monoclinic S₃Sc₂ (C2/c) by DFT-PBEsol => Voigt–Reuss–Hill shear modulus 42.49 GPa, E_VRH 104.7 GPa, ν (Hill average) 0.232, v_L (polycrystal) 6.355 km/s, polycrystalline transverse sound velocity 3.754 km/s
orthorhombic SiV₅ (Cmmm) by PET-OMat-S (machine-learned potential) => Voigt–Reuss–Hill shear modulus 61.13 GPa, E_VRH 165.1 GPa, ν (Hill average) 0.350, v_L (polycrystal) 6.685 km/s, polycrystalline transverse sound velocity 3.209 km/s, θ_D from the mean sound velocity 454.7 K